Calculated properties

CoCl2(10-14), reaction Co(OH)* + Cl* + H2O(g) → Co(OH)2* + HCl(g) at a top Co atom (originally bonded to 5 Cl), 1.49 nm² cell; HSE06-D3(BJ)//r2SCAN+rVV10 (remark: not checked against measurements; a structure isn't fully relaxed); energy change on ligand uptake: 0.58 eV
α-AlF3(01-12) at its fivefold site, reaction Al* + NMe3(g) → Al(NMe3)* at a top Al atom (originally bonded to 5 F), 1.92 nm² cell; r2SCAN+rVV10 (remark: not checked against measurements); energy change on ligand uptake: -1.90 eV
SnF4(001), reaction Sn* + F* + Zn(C2H5)2(g) → Sn(C2H5)* + ZnF(C2H5)(g) at a top Sn atom (originally bonded to 6 F), 1.65 nm² cell; r2SCAN+rVV10 (remark: not checked against measurements); energy change on ligand uptake: -1.30 eV
(10-14) facet of MnCl2, reaction Mn(PF3)* + PF3(g) → Mn(PF3)2* at a top Mn atom (originally bonded to 5 Cl), surface area of 1.58 nm² per cell; RPBE//r2SCAN+rVV10 (remark: not checked against measurements; a state may be metastable); energy change on ligand uptake: 0.85 eV
β-ZrF4(100) with one added ZrF4 unit, reaction Zr(NMe3)* + NMe3(g) → Zr(NMe3)2* at the added Zr atom (originally bonded to 6 F), 1.54 nm² cell; RPBE//r2SCAN+rVV10 (remark: not checked against measurements); energy change on ligand uptake: 0.01 eV
(110) surface of iron with one adatom, reaction FeCl2* + pyridine(g) → FeCl2(py)* (py = pyridine) at the added Fe atom (originally bonded to 4 Fe), surface area of 1.44 nm² per cell; r2SCAN+rVV10 (remark: not checked against measurements; a state may be metastable); energy change on ligand uptake: -3.04 eV
(-111) facet of HfF4, reaction Hf(NMe2)* + F* + Ga(NMe2)3(g) → Hf(NMe2)2* + GaF(NMe2)2(g) at a top Hf atom (originally bonded to 6 F), surface area of 1.78 nm² per cell; rev-vdW-DF2//r2SCAN+rVV10 (remark: not checked against measurements; a state may be metastable); energy change on ligand uptake: 0.22 eV
fluorinated (-111) facet of m-ZrO2 carrying 18.0 F per square nanometre, reaction Zr* + F* + Sn(acac)2(g) → Zr(acac)* + SnF(acac)(g) at a top Zr atom (originally bonded to 6 F; already out on the surface, 6.4 Å from its lattice site), 1.33 nm² cell of a rebuilt version of the surface; rev-vdW-DF2//r2SCAN+rVV10 (remark: not checked against measurements; includes a rearrangement of the surface; the surface has many rebuilt forms, and lower ones may exist; the surface is metastable, as it has a lower form); energy change on ligand uptake: -1.00 eV